Simulation summary

Ce3Y5N8 (space group R-3m) by r2SCAN => electrons per atom (filled shells, Ce 5d) 1.7, band centre from the Fermi level (filled shells, Ce 5d) -3.23 eV, electrons per atom (filled shells, Ce 4f) 1.0, band centre from the Fermi level (filled shells, Ce 4f) -1.17 eV, electrons per atom (filled shells, Y 4d) 1.4, band centre from the Fermi level (filled shells, Y 4d) -3.03 eV
CdBiSb (space group P1) by r2SCAN+rVV10 => electrons per atom (filled shells, Cd 4d) 10, band centre from the Fermi level (filled shells, Cd 4d) -9.10 eV, electrons per atom (filled shells, Bi 6s) 1.9, band centre from the Fermi level (filled shells, Bi 6s) -10.95 eV, electrons per atom (filled shells, Bi 6p) 3.3, band centre from the Fermi level (filled shells, Bi 6p) -2.73 eV
LaEu2SnN (space group P4/mmm) by r2SCAN+rVV10 => electrons per atom (filled shells, Eu 4f) 6.8, band centre from the Fermi level (filled shells, Eu 4f) -0.29 eV, electrons per atom (filled shells, Sn 5s) 1.3, band centre from the Fermi level (filled shells, Sn 5s) -6.92 eV, electrons per atom (filled shells, Sn 5p) 3.0, band centre from the Fermi level (filled shells, Sn 5p) -1.56 eV
Sc3MgN (space group P21/m) by r2SCAN => electrons per atom (filled shells, Sc 3d) 1.8, band centre from the Fermi level (filled shells, Sc 3d) -1.59 eV, electrons per atom (filled shells, N 2p) 4.2, band centre from the Fermi level (filled shells, N 2p) -4.25 eV
Cs3AuO2 (space group P21/c) by r2SCAN+rVV10 => electrons per atom (filled shells, Cs 5p) 5.9, band centre from the valence band top (filled shells, Cs 5p) -8.74 eV, electrons per atom (filled shells, Au 5d) 9.4, band centre from the valence band top (filled shells, Au 5d) -3.36 eV, electrons per atom (filled shells, O 2p) 5.3, band centre from the valence band top (filled shells, O 2p) -1.73 eV
Ra2SnO4 (space group I4/mmm) by r2SCAN => electrons per atom (filled shells, Sn 5s) 0.7, band centre from the valence band top (filled shells, Sn 5s) -6.09 eV, electrons per atom (filled shells, Sn 5p) 0.9, band centre from the valence band top (filled shells, Sn 5p) -3.45 eV, electrons per atom (filled shells, O 2p) 5.3, band centre from the valence band top (filled shells, O 2p) -1.38 eV
Sr3CaNi (space group P21/m) by r2SCAN => electrons per atom (filled shells, Ni 3d) 9.1, band centre from the Fermi level (filled shells, Ni 3d) -1.64 eV
Na2CoGaO4 (space group R-3m) by r2SCAN+U => electrons per atom (filled shells, O 2p) 5.1, band centre from the valence band top (filled shells, O 2p) -2.68 eV
Li3PuSe3 (space group R-3) by r2SCAN => electrons per atom (filled shells, Pu 6d) 2.1, electrons per atom (filled shells, Pu 5f) 5.3, band centre from the valence band top (filled shells, Pu 5f) -0.56 eV, electrons per atom (filled shells, Se 4p) 4.9, band centre from the valence band top (filled shells, Se 4p) -2.31 eV
Tl2BaNbCl8 (space group P2/m) by r2SCAN+rVV10 => electrons per atom (filled shells, Tl 6s) 1.9, band centre from the valence band top (filled shells, Tl 6s) -4.30 eV, electrons per atom (filled shells, Tl 6p) 0.8, electrons per atom (filled shells, Ba 5p) 6.0, band centre from the valence band top (filled shells, Ba 5p) -12.78 eV, electrons per atom (filled shells, Nb 4d) 3.5
ScNi2Cu (space group I4/mmm) by r2SCAN => electrons per atom (filled shells, Sc 3d) 2.1, band centre from the Fermi level (filled shells, Sc 3d) -2.46 eV, electrons per atom (filled shells, Ni 3d) 8.9, band centre from the Fermi level (filled shells, Ni 3d) -1.64 eV, electrons per atom (filled shells, Cu 3d) 9.7, band centre from the Fermi level (filled shells, Cu 3d) -3.08 eV
KMn(HCO2)3 (space group C2/c) by r2SCAN+U => electrons per atom (filled shells, K 3p) 6.0, band centre from the valence band top (filled shells, K 3p) -12.32 eV, electrons per atom (filled shells, Mn 3d) 5.2, band centre from the valence band top (filled shells, Mn 3d) -2.11 eV, electrons per atom (filled shells, H 1s) 0.8, band centre from the valence band top (filled shells, H 1s) -6.56 eV
HfRh4In3 (space group I4/mmm) by r2SCAN => electrons per atom (filled shells, In 5p) 2.1, band centre from the Fermi level (filled shells, In 5p) -3.92 eV
Y4Pt3Ga (space group Pmm2) by r2SCAN => electrons per atom (filled shells, Ga 4p) 2.4, band centre from the Fermi level (filled shells, Ga 4p) -2.07 eV
Sr2NiAsO6 (space group Fm-3m) by r2SCAN+U => electrons per atom (filled shells, Ni 3d) 8.1, band centre from the Fermi level (filled shells, Ni 3d) -2.94 eV, electrons per atom (filled shells, As 4s) 0.6, band centre from the Fermi level (filled shells, As 4s) -9.24 eV, electrons per atom (filled shells, As 4p) 1.1, band centre from the Fermi level (filled shells, As 4p) -5.54 eV
PdPt5B3 (space group C2/m) by r2SCAN => electrons per atom (filled shells, Pd 4d) 9.2, band centre from the Fermi level (filled shells, Pd 4d) -3.38 eV, electrons per atom (filled shells, Pt 5d) 8.9, band centre from the Fermi level (filled shells, Pt 5d) -3.90 eV, electrons per atom (filled shells, B 2p) 2.5, band centre from the Fermi level (filled shells, B 2p) -5.65 eV
RbIn2UBr6 (space group R3) by r2SCAN+U => electrons per atom (filled shells, U 5f) 3.2, band centre from the valence band top (filled shells, U 5f) -0.10 eV, electrons per atom (filled shells, Br 4p) 5.4, band centre from the valence band top (filled shells, Br 4p) -3.33 eV
Ra2ZnN2 (space group I4/mmm) by r2SCAN => electrons per atom (filled shells, Zn 3d) 9.9, band centre from the valence band top (filled shells, Zn 3d) -6.99 eV, electrons per atom (filled shells, N 2p) 4.8, band centre from the valence band top (filled shells, N 2p) -1.64 eV
Rb2NbOCl5 (space group I4mm) by r2SCAN+rVV10 => electrons per atom (filled shells, Rb 4p) 6.0, band centre from the valence band top (filled shells, Rb 4p) -8.83 eV, electrons per atom (filled shells, Nb 4d) 2.9, band centre from the valence band top (filled shells, Nb 4d) -3.28 eV, electrons per atom (filled shells, O 2p) 4.6, band centre from the valence band top (filled shells, O 2p) -2.59 eV
C6H2CdN2O4 (space group P21/c) by r2SCAN+rVV10 => electrons per atom (filled shells, N 2p) 3.4, band centre from the valence band top (filled shells, N 2p) -4.48 eV, electrons per atom (filled shells, H 1s) 0.7, band centre from the valence band top (filled shells, H 1s) -6.26 eV
Na3CuO2 (space group Ibam) by r2SCAN => electrons per atom (filled shells, Cu 3d) 9.6, band centre from the valence band top (filled shells, Cu 3d) -1.72 eV, electrons per atom (filled shells, O 2p) 5.3, band centre from the valence band top (filled shells, O 2p) -2.84 eV
EuRh2 (space group Fd-3m) by r2SCAN => electrons per atom (filled shells, Eu 5d) 1.8, band centre from the Fermi level (filled shells, Eu 5d) -2.34 eV, electrons per atom (filled shells, Eu 4f) 6.7, band centre from the Fermi level (filled shells, Eu 4f) -0.34 eV, electrons per atom (filled shells, Rh 4d) 8.2, band centre from the Fermi level (filled shells, Rh 4d) -2.27 eV
Zr6Ir7Ga16 (space group Fm-3m) by r2SCAN => electrons per atom (filled shells, Zr 4d) 3.1, band centre from the Fermi level (filled shells, Zr 4d) -2.03 eV, electrons per atom (filled shells, Ir 5d) 8.1, band centre from the Fermi level (filled shells, Ir 5d) -3.05 eV, electrons per atom (filled shells, Ga 4s) 1.0, band centre from the Fermi level (filled shells, Ga 4s) -7.33 eV
ordered Rb0.5K0.5SnAs (space group P3m1) by r2SCAN+rVV10 => electrons per atom (filled shells, Rb 4p) 6.0, band centre from the valence band top (filled shells, Rb 4p) -12.34 eV, electrons per atom (filled shells, K 3p) 6.0, band centre from the valence band top (filled shells, K 3p) -14.86 eV, electrons per atom (filled shells, Sn 5s) 1.6, band centre from the valence band top (filled shells, Sn 5s) -6.68 eV